Task: estimate the r2SCAN+rVV10 result for the etch step (*O)SiF3 + HF(g) + NH3(g) → *OH + NH3(g) + SiF4(g) (HF breaking the last Si-O back bond, with NH3 as the proton's relay; once the site has reacted with 2 HF) on hydroxylated α-quartz SiO₂(10-10) with 7.6 vicinal silanols nm⁻² (in-plane cell area of 1.31 nm²) (remark: this method missed its lab check on barriers; a higher saddle may lie on the way).
Answer: transition-state energy relative to the separated reactants -0.42 eV and backward activation energy Ea,b (adsorbed products as reference) 0.83 eV

Q: What does PBE0-D3(BJ) on r2SCAN+rVV10 geometries give for the reaction Si-H + HBr → Si-Br + H2 of one molecule with one Si-H bond in hydrogenated amorphous Si network (H₁₂Si₁₀₈) in which 10% of the atoms are H (lowest among the bonds of this kind examined) (remark: barely checked against measurements; a learned potential made the glass; some cells of the glass have a lower form; probably about 0.2 eV too low, to judge by coupled cluster on molecules; the molecule may have easier ways to react; a higher saddle may lie on the way)?
A: The energy of the activated complex relative to the free gas and the bare glass is -0.09 eV.

Q: What does r2SCAN+rVV10 give for the etch step (*Ge)2(*SiCl)SiCl + Cl(g) → (*Ge)(*SiCl)SiCl2 + *Ge• (Cl• breaking the Si-Ge back bond, from the Si side; Ge in place of two of the site's Si neighbours) on Si(100)-(2×1), with one Cl on each dimer atom (1.18 nm² cell) (remark: this method missed its lab check on barriers; semilocal DFT tends to lower or remove radicals' barriers; the saddle covers only part of the step; the saddle may be that of another motion; without the halogen atom's spin-orbit coupling)?
A: The transition-state energy relative to the separated reactants is -0.27 eV.

Task: estimate the r2SCAN+rVV10 result for the reaction Ga-O + NH3 → Ga-NH2 + H-O of one molecule with one Ga-O bond in amorphous phase of Ga₂O₃ (lowest among the bonds of this kind examined) (remark: barely checked against measurements; a learned potential made the glass; probably about 0.2 eV too low, to judge by coupled cluster on molecules; the search is unsure in glasses with a metal; the attacked bond doesn't fully break; includes a lasting rearrangement of the glass).
Answer: energy of the activated complex relative to the free gas and the bare glass -0.32 eV

Task: estimate the RPBE//r2SCAN+rVV10 result for the ligand transfer Cl* + Hdmae → dmae* + HCl (dmae = 2-dimethylaminoethoxide), which hands dmae to a top Cu atom (originally bonded to 3 Cl) on CuCl (110) (cell area 1.60 nm²) (remark: r2SCAN+rVV10 missed its lab check on barriers; a bond has opened before the start, over an unknown barrier; a lower path may exist; the saddle may be that of another motion; the whole slab distorted, so it may not be the real surface).
Answer: transition-state energy relative to the separated reactants 2.09 eV and transition-state energy relative to the adsorbed products 0.18 eV

Task: estimate the r2SCAN on r2SCAN+rVV10 geometries result for the reaction As-As + H2 → As-H + H-As of one molecule with one As-As bond in amorphous phase of As₂Se₃ (lowest among the bonds of this kind examined) (remark: barely checked against measurements; a learned potential made the glass; probably about 0.2 eV too low, to judge by coupled cluster on molecules).
Answer: energy of the activated complex relative to the free gas and the bare glass 1.89 eV

Task: estimate the r2SCAN+rVV10 result for the reaction Si-O + H2 → Si-H + H-O of one molecule with one Si-O bond in amorphous phase of Hf₂Si₂O₅N₂ (at one 1.63 Å bond picked for a low product, with the attacked Si bonded to 1 O and 3 N, and the leaving O to 1 Si and 2 Hf at angles of 123° and 126° to the bond) (remark: barely checked against measurements; a learned potential made the glass; probably about 0.2 eV too low, to judge by coupled cluster on molecules; the search is unsure in glasses with a metal; the highest of 2 saddles; a higher saddle may lie on the way).
Answer: energy of the activated complex relative to the free gas and the bare glass 3.46 eV and E_act with respect to the molecule's most favorable state next to the bond 3.69 eV

Task: estimate the rev-vdW-DF2 on r2SCAN+rVV10 geometries result for the reaction Si-Si + H2 → Si-H + H-Si of one molecule with one Si-Si bond in a-SiOₓ (x = 1.75, Si₄₀O₇₀ model) (at one 2.33 Å bond picked for a low transition state and as typical, with the attacked Si bonded to 3 O and 1 Si, and the leaving Si to 2 O and 2 Si at angles of 103°, 113° and 114° to the bond) (remark: barely checked against measurements; the glass is a bond-switching model; other bonds change too; probably about 0.2 eV too low, to judge by coupled cluster on molecules).
Answer: energy of the activated complex relative to the free gas and the bare glass 2.41 eV and E_act with respect to the molecule's most favorable state next to the bond 2.51 eV

Q: What does r2SCAN+rVV10 give for the reaction Si-O + H2S → Si-SH + H-O of one molecule with one Si-O bond in phosphosilicate glass with one P to eight Si (modelled as Si32P4O74) (lowest found in a search over such bonds) (remark: barely checked against measurements; the glass is a bond-switching model; probably about 0.2 eV too low, to judge by coupled cluster on molecules)?
A: The energy of the activated complex relative to the free gas and the bare glass is 1.02 eV.

Task: estimate the RPBE//r2SCAN+rVV10 result for the ligand transfer O* + MoF6 → O-MoF5* + F*, which hands F to a top Al atom (originally bonded to 3 O) on bare a-Al₂O₃ slab (cell area 1.11 nm²) (remark: not checked against measurements; a higher saddle may lie on the way; one patch of a glass that a learned potential made).
Answer: transition-state energy relative to the separated reactants -1.24 eV and reverse activation barrier, Ea,rev 0.27 eV

Q: What does PBE0-D3(BJ) on r2SCAN+rVV10 geometries give for the reaction Nb-O + CH3OH → Nb-OCH3 + H-O of one molecule with one Nb-O bond in amorphous phase of Nb₂O₅ (a single 1.8 Å bond, picked for its low product energy, between the attacked Nb (bound to 5 O) and the leaving O (bound to 2 Nb, bond angle 142°)) (remark: barely checked against measurements; a learned potential made the glass; other bonds change too; probably about 0.2 eV too low, to judge by coupled cluster on molecules; the search is unsure in glasses with a metal; the attacked bond doesn't fully break)?
A: The energy of the activated complex relative to the free gas and the bare glass is 0.70 eV and the E_act with respect to the molecule's most favorable state next to the bond is 0.98 eV.

Q: What does r2SCAN on r2SCAN+rVV10 geometries give for the reaction Ge-Ge + H2S → Ge-SH + H-Ge of one molecule with one Ge-Ge bond in amorphous phase of GeSe (for cleavage of one 2.59 Å bond chosen for its low TS energy, with attack on Ge bound to 3 Se and 1 Ge, the leaving-group Ge joined to 2 Se and 2 Ge at 95°, 100° and 168° to the cleaved bond) (remark: barely checked against measurements; a learned potential made the glass; other bonds change too; probably about 0.2 eV too low, to judge by coupled cluster on molecules; a higher saddle may lie on the way)?
A: The energy of the activated complex relative to the free gas and the bare glass is 1.49 eV and the E_act with respect to the molecule's most favorable state next to the bond is 1.05 eV.

Task: estimate the PBE0-D3(BJ) on r2SCAN+rVV10 geometries result for the reaction Si-O + H2S → Si-SH + H-O of one molecule with one Si-O bond in methyl-terminated OSG (SiCOH) with Me/Si = 1.0 (Si₂₂C₂₂O₃₃H₆₆ cell) (single site chosen for a low-energy transition state: bond length 1.63 Å, Si under attack with 3 O and 1 C neighbors, departing O with 2 Si neighbors and a bond angle of 132°) (remark: barely checked against measurements; the glass is a bond-switching model; probably about 0.2 eV too low, to judge by coupled cluster on molecules).
Answer: energy of the activated complex relative to the free gas and the bare glass 1.33 eV and E_act with respect to the molecule's most favorable state next to the bond 1.75 eV

Task: estimate the rev-vdW-DF2 on r2SCAN+rVV10 geometries result for the reaction Si-O + HCl → Si-Cl + H-O of one molecule with one Si-O bond in amorphous phase of HfSiO₄ (one typical bond, r = 1.62 Å, θ(Si–O–Si) = 138°, nearest neighbors of attacked Si: 4 O, of leaving O: 2 Si) (remark: barely checked against measurements; a learned potential made the glass; other bonds change too; probably about 0.2 eV too low, to judge by coupled cluster on molecules; the search is unsure in glasses with a metal; the attacked bond doesn't fully break).
Answer: energy of the activated complex relative to the free gas and the bare glass 1.83 eV

Task: estimate the rev-vdW-DF2 on r2SCAN+rVV10 geometries result for the reaction Hf-O + NH3 → Hf-NH2 + H-O of one molecule with one Hf-O bond in amorphous phase of HfAl₂O₅ (a single 1.96 Å bond, picked for its low product energy, between the attacked Hf (bound to 6 O) and the leaving O (bound to 2 Hf, bond angle 139°)) (remark: barely checked against measurements; a learned potential made the glass; other bonds change too; probably about 0.2 eV too low, to judge by coupled cluster on molecules; the search is unsure in glasses with a metal; leaves out any barrier to the bond's final parting).
Answer: energy of the activated complex relative to the free gas and the bare glass 2.10 eV

Task: estimate the PBE0-D3(BJ) on r2SCAN+rVV10 geometries result for the reaction Si-O + HBr → Si-Br + H-O of one molecule with one Si-O bond in 7 at.% F-doped silica glass (SiOF) modeled as Si₃₆F₈O₆₈ (site-averaged over 3 representative bonds) (remark: barely checked against measurements; the glass is a bond-switching model; probably about 0.2 eV too low, to judge by coupled cluster on molecules; at some sites the attacked bond doesn't fully break).
Answer: energy of the activated complex relative to the free gas and the bare glass 1.72 eV and E_act with respect to the molecule's most favorable state next to the bond 1.96 eV

Q: What does rev-vdW-DF2 on r2SCAN+rVV10 geometries give for the reaction Si-Si + NH3 → Si-NH2 + H-Si of one molecule with one Si-Si bond in amorphous hydrogenated silicon-rich nitride (SiN:H) with 13 atomic percent hydrogen (simulation cell Si₅₂N₅₆H₁₆) (one typical site, d(Si–Si) = 2.36 Å, attacked Si coordination 1 H + 2 N + 1 Si, leaving Si coordination 3 N + 1 Si, angles to the bond at the leaving atom 104°, 107°, 116°) (remark: barely checked against measurements; the glass is a bond-switching model; probably about 0.2 eV too low, to judge by coupled cluster on molecules)?
A: The energy of the activated complex relative to the free gas and the bare glass is 2.26 eV and the E_act with respect to the molecule's most favorable state next to the bond is 1.30 eV.

Task: estimate the r2SCAN on r2SCAN+rVV10 geometries result for the reaction Se-Se + HBr → Se-Br + H-Se of one molecule with one Se-Se bond in amorphous phase of GeSe₂ (at one typical 2.35 Å bond, attacked Se bonded to 1 Se and 1 Ge, leaving Se bonded to 1 Se and 1 Ge at 91° to the bond) (remark: barely checked against measurements; a learned potential made the glass; probably about 0.2 eV too low, to judge by coupled cluster on molecules; includes a lasting rearrangement of the glass).
Answer: energy of the activated complex relative to the free gas and the bare glass 1.30 eV

Q: What does PBE0-D3(BJ) on r2SCAN+rVV10 geometries give for the reaction Si-O + H2S → Si-SH + H-O of one molecule with one Si-O bond in borophosphosilicate glass with three B and two P to 14 Si (modelled as Si28B6P4O75) (at one 1.62 Å bond picked as typical, with the attacked Si bonded to 4 O, and the leaving O to 2 Si at an angle of 136° to the bond) (remark: barely checked against measurements; the glass is a bond-switching model; probably about 0.2 eV too low, to judge by coupled cluster on molecules)?
A: The energy of the activated complex relative to the free gas and the bare glass is 2.28 eV and the E_act with respect to the molecule's most favorable state next to the bond is 1.79 eV.

Task: estimate the rev-vdW-DF2 on r2SCAN+rVV10 geometries result for the reaction Ti-O + H2 → Ti-H + H-O of one molecule with one Ti-O bond in amorphous phase of SrTiO₃ (at one 1.98 Å bond between the attacked Ti (bonded to 5 O) and the leaving O (bonded to 3 Ti and 1 Sr, at 96°, 107° and 156° to the bond), selected for its low transition state) (remark: barely checked against measurements; a learned potential made the glass; other bonds change too; probably about 0.2 eV too low, to judge by coupled cluster on molecules; the search is unsure in glasses with a metal; reducing the cations instead may be far more favourable; the attacked bond doesn't fully break).
Answer: energy of the activated complex relative to the free gas and the bare glass 0.85 eV

Q: What does r2SCAN on r2SCAN+rVV10 geometries give for the reaction Si-O + NH3 → Si-NH2 + H-O of one molecule with one Si-O bond in amorphous phase of CaMgSi₂O₆ (one bond selected for low product energy, r = 1.65 Å, CN(attacked Si) = 4 O, CN(leaving O) = 1 Si + 2 Mg, angles to the bond at the leaving atom 113° and 125°) (remark: barely checked against measurements; a learned potential made the glass; probably about 0.2 eV too low, to judge by coupled cluster on molecules; the search is unsure in glasses with a metal)?
A: The energy of the activated complex relative to the free gas and the bare glass is 2.39 eV.

Q: What does r2SCAN on r2SCAN+rVV10 geometries give for the reaction B-O + H2 → B-H + H-O of one molecule with one B-O bond in borosilicate glass with four B to 15 Si (modelled as Si30B8O72) (mean over 3 typical bonds) (remark: barely checked against measurements; the glass is a bond-switching model; probably about 0.2 eV too low, to judge by coupled cluster on molecules; at some sites the attacked bond doesn't fully break)?
A: The energy of the activated complex relative to the free gas and the bare glass is 2.14 eV and the E_act with respect to the molecule's most favorable state next to the bond is 1.95 eV.

Task: estimate the r2SCAN+rVV10 result for the reaction Sn-O + NH3 → Sn-NH2 + H-O of one molecule with one Sn-O bond in amorphous phase of SnO₂ (for one 2.12 Å Sn–O linkage taken as typical, its attacked Sn having 6 bonds to O and its outgoing O bridging 4 Sn at 95°, 100° and 117° to the linkage) (remark: barely checked against measurements; a learned potential made the glass; other bonds change too; probably about 0.2 eV too low, to judge by coupled cluster on molecules; the search is unsure in glasses with a metal).
Answer: energy of the activated complex relative to the free gas and the bare glass 2.61 eV

Task: estimate the r2SCAN+rVV10 result for the reaction O-H* + TaCl5 → O-TaCl4* + HCl (first ligand exchange) on hydroxylated m-ZrO₂(-111) with 4.5 bridging OH groups per nm² (surface supercell of 1.33 nm²) (remark: this method missed its lab check on barriers; the saddle covers only part of the step).
Answer: transition-state energy relative to the separated reactants -2.21 eV and ΔE‡_overall, largest rise from any state to a subsequent one, desorption step included 1.13 eV

Q: What does PBE0-D3(BJ) on r2SCAN+rVV10 geometries give for the reaction Si-CH3 + HBr → Si-Br + CH4 of one molecule with one Si-CH3 bond in organosilicate glass (SiCOH) with CH3/Si = 1/3 (Si₃₀C₁₀O₅₅H₃₀ model) (site-averaged over 3 representative bonds) (remark: barely checked against measurements; the glass is a bond-switching model; probably about 0.2 eV too low, to judge by coupled cluster on molecules)?
A: The energy of the activated complex relative to the free gas and the bare glass is 1.78 eV and the E_act with respect to the molecule's most favorable state next to the bond is 1.87 eV.

Task: estimate the PBE0-D3(BJ) on r2SCAN+rVV10 geometries result for the reaction Si-N + HCl → Si-Cl + H-N of one molecule with one Si-N bond in amorphous phase of Si₂N₂O (at one Si–N bond (1.73 Å) chosen for its low-lying transition state, where the attacked Si has 1 O and 3 N neighbors and the leaving N has 3 Si, at 93° and 156° to the bond) (remark: barely checked against measurements; a learned potential made the glass; probably about 0.2 eV too low, to judge by coupled cluster on molecules; the attacked bond doesn't fully break; a higher saddle may lie on the way).
Answer: energy of the activated complex relative to the free gas and the bare glass 0.81 eV and E_act with respect to the molecule's most favorable state next to the bond 0.62 eV

Task: estimate the HSE06-D3(BJ)//r2SCAN+rVV10 result for the etch step (*N)2(*NH)Si(CH3) + HCl(g) → (*N)2(*NH)SiCl + CH4(g) (HCl replacing CH3) on β-Si₃N₄(0001) with 6.0 × 10¹⁴ NH₂/cm² and 6.0 × 10¹⁴ NH/cm² (in-plane cell area of 1.50 nm²) (remark: r2SCAN+rVV10 missed its lab check on barriers; a higher saddle may lie on the way; the saddle may be that of another motion).
Answer: transition-state energy relative to the separated reactants 1.02 eV and backward activation energy Ea,b (adsorbed products as reference) 2.44 eV

Task: estimate the PBE0-D3(BJ) on r2SCAN+rVV10 geometries result for the reaction Zn-O + H2O → Zn-OH + H-O of one molecule with one Zn-O bond in amorphous phase of ZnSnO₃ (one reaction site selected for a low transition state, bond length 2.01 Å, 4 O on the attacked Zn, 2 Sn and 1 Zn on the leaving O, angles to that bond at O of 98° and 132°) (remark: barely checked against measurements; a learned potential made the glass; other bonds change too; probably about 0.2 eV too low, to judge by coupled cluster on molecules; the search is unsure in glasses with a metal; includes a lasting rearrangement of the glass).
Answer: energy of the activated complex relative to the free gas and the bare glass 0.04 eV

Task: estimate the r2SCAN+rVV10 result for the reaction W-O + HBr → W-Br + H-O of one molecule with one W-O bond in amorphous WO3 (at one 1.7 Å bond picked for a low transition state, with the attacked W bonded to 5 O, and the leaving O to 1 W) (remark: barely checked against measurements; a learned potential made the glass; its cells are open ones, with large voids; probably about 0.2 eV too low, to judge by coupled cluster on molecules; the search is unsure in glasses with a metal; the attacked bond doesn't fully break).
Answer: energy of the activated complex relative to the free gas and the bare glass -0.23 eV and E_act with respect to the molecule's most favorable state next to the bond 0.24 eV

Q: What does PBE0-D3(BJ) on r2SCAN+rVV10 geometries give for the reaction Si-O + H2S → Si-SH + H-O of one molecule with one Si-O bond in amorphous Si₄₂C₁₀O₆₄ cell representing H-free SiOC with 9 at.% C (lowest among the bonds of this kind examined) (remark: barely checked against measurements; the glass is a bond-switching model; probably about 0.2 eV too low, to judge by coupled cluster on molecules)?
A: The energy of the activated complex relative to the free gas and the bare glass is 0.42 eV.

Task: estimate the r2SCAN+rVV10 result for the reaction Hf-O + H2S → Hf-SH + H-O of one molecule with one Hf-O bond in amorphous HfO2 (at one 2.01 Å bond picked as typical, with the attacked Hf bonded to 5 O, and the leaving O to 3 Hf at angles of 104° and 137° to the bond) (remark: barely checked against measurements; a learned potential made the glass; other bonds change too; probably about 0.2 eV too low, to judge by coupled cluster on molecules; the search is unsure in glasses with a metal; the attacked bond doesn't fully break).
Answer: energy of the activated complex relative to the free gas and the bare glass 4.80 eV and E_act with respect to the molecule's most favorable state next to the bond 0.15 eV

Q: What does r2SCAN on r2SCAN+rVV10 geometries give for the reaction Zn-O + H2 → Zn-H + H-O of one molecule with one Zn-O bond in amorphous phase of Zn₂SiO₄ (site-averaged over 3 representative bonds) (remark: barely checked against measurements; a learned potential made the glass; probably about 0.2 eV too low, to judge by coupled cluster on molecules; the search is unsure in glasses with a metal; reducing the cations instead may be far more favourable; at some sites a higher saddle may lie on the way)?
A: The energy of the activated complex relative to the free gas and the bare glass is 1.83 eV.